## gaseous OsI2, name: osmium diiodide
ωB97X-D3(BJ) results
r(Os-I) (center to ligand): 2.514 Å
angle subtended at Os by two I atoms: 180 degrees

## pristine rutile TiO2(110), ligand transfer O* + SO2Cl2 → O-SO2Cl* + Cl*, which hands Cl to a top Ti atom (originally bonded to 5 O), A = 1.15 nm² per surface cell
r2SCAN+rVV10 results
remark: sensitive to the slab's thickness
Cl-Ti separation at the saddle point (bond formed in the reaction): 2.49 Å
S-O separation at the saddle point (bond formed in the reaction): 2.01 Å
sulfur-chlorine distance in the transition-state geometry, for the bond that breaks: 2.60 Å
lower limit of the imaginary vibrational frequency at the transition state: 194 1/cm

## polar orthorhombic ZrO2 (space group 29) with cation-site Gd at 6.25% and compensating O vacancies on 1.56% of the O sublattice, (001) film, +3% biaxial strain, one Zr30Gd2O63 SQS, lowest-barrier unconstrained switching path found, 32 f.u.
PBEsol results
remark: not checked against measurements; the path passes a structure below both polar states
ferroelectric switching barrier: 3.7 meV per formula unit

## gaseous LaHEt2, name: diethylhydridolanthanum
CCSD(T)//ωB97X-D3(BJ) results
remark: not checked against measurements
vertical ionization potential: 7.85 eV
ionization energy (adiabatic, cation rearranged): 6.91 eV
EA_vert: 0.18 eV
adiabatic electron affinity: 0.49 eV
VDE (anion): 0.65 eV

## Al-doped 4H-SiC (P6₃mc, 0.781% of Si sites substituted, 3.8×10²⁰ cm⁻³), periodically repeated neutral dopants, h site coordinated by 4 C, r2SCAN lattice constants of the pristine host, site symmetry 3m, no SOC
r²SCAN results
remark: not checked against measurements; another form is close in energy, and other methods may prefer it
hole Fermi energy measured down from the top of the valence band: 0.072 eV
E_C − E_F: 2.636 eV

## gas-phase VOCl3 + Zn(C2H5)2 ligand-exchange product complex before dissociation into VO(C2H5)Cl2 and Zn(C2H5)Cl, S = 0
ωB97X-D3(BJ) results
vanadium–chlorine distance for the bond that the reaction cleaves: 3.84 Å
Mayer bond order of the V–Cl bond broken in the reaction: 0.03
zinc–carbon distance for the bond that the reaction cleaves: 4.26 Å
Mayer bond order of the Zn–C bond broken in the reaction: 0.00
distance between the V and C atoms that become bonded in the reaction: 1.97 Å
V-C MBO (bond formed on reaction): 1.14

## amorphous In-Ga-Zn oxide (In:Ga:Zn = 2:1:2), O atom (bonded to 1 In, 1 Ga and 2 Zn; to 1 In, 1 Ga and 1 Zn without the defect; 3.52 Å from the defect) at interstitial H (charge +1; as a hydroxyl; nearest metals Ga at 2.3 Å, Ga at 2.5 Å, Zn at 2.7 Å, Ga at 3.3 Å and In at 3.3 Å)
HSE06 on r2SCAN geometries results
remark: such values missed their lab check; a learned potential made the glass; includes a lasting rearrangement of the glass
¹⁷O quadrupolar coupling constant C_Q: -2.41 MHz

## amorphous InGaZnO4 of low density (5.53 g/cm³), O atom (neighbours Ga at 1.86 Å (which has 4 O), Zn at 1.86 Å (4 O), Ga at 1.90 Å (4 O)), defect-free, quenched sample 6
r2SCAN ΔSCF results
remark: not checked against measurements; a learned potential made the glass
O 1s chemical shift in binding energy, referenced to the average of all O sites in the defect-free film: -0.14 eV